Cs2Tl2CaCl6 (space group C2/m, #12)
functional: r2SCAN+rVV10
volume: 35 Å³/atom

RbPuWO6 (space group Imma, #74)
functional: r²SCAN
volume: 17 Å³/atom

C15H11N3O3 (space group Cc, #9)
functional: r2SCAN+rVV10
volume: 10 Å³/atom

HgZrSe2 (space group R-3m, #166)
functional: r2SCAN+rVV10
volume: 27 Å³/atom